Computed values

We ran HSE06@PBE on zinc-blende GaN (F-43m) (at 4 GPa) and found that its theoretical smallest direct gap is 2.921 eV. Experiment gives GaN (β, F-43m) at ambient pressure a band gap of 3.23 eV (300 K, direct). When MgInAlO4 (R3m) (+1% uniaxial strain along [1-100]) is calculated with HSE06+D4, the theoretical smallest direct gap is 4.237 eV. When cubic cesium germanium bromide (Pm-3m) is calculated with DFT (PBEsol), the theoretical smallest direct gap is 0.316 eV. We ran hybrid DFT (HSE06) on Si2GeO6 (C222) and found that its theoretical smallest direct gap is 6.700 eV. When tantalum(V) nitride (Ta3N5) (Imm2) (-1.5% biaxial strain in the (001) plane) is calculated with HSE06@PBE, the theoretical smallest direct gap is 2.671 eV. When W3MoSe6Te2 (Pmm2) is calculated with DFT (r2SCAN), the theoretical smallest direct gap is 0.943 eV. When cubic ruthenium ditelluride (+3% biaxial strain in the (001) plane) is calculated with B3LYP, the theoretical smallest direct gap is 1.447 eV. We ran HSE06@PBE on Cd3ZnS2Se2 (Pm) (-1.5% uniaxial strain along [010]) and found that its theoretical smallest direct gap is 1.388 eV. We ran HSE06@PBE on HfZr3Se8 (P-43m) and found that its theoretical smallest direct gap is 1.551 eV. We ran HSE06@PBE on sodium carbonate (Na2CO3) (C2/m) (+1% biaxial strain in the (010) plane) and found that its theoretical smallest direct gap is 5.614 eV. We ran DFT (PBE) on Si3H (P-3m1) (-1% biaxial strain in the (0001) plane) and found that its theoretical smallest direct gap is 1.490 eV. We ran PBE0 on Na3H6VO7 (R3) and found that its theoretical smallest direct gap is 6.317 eV.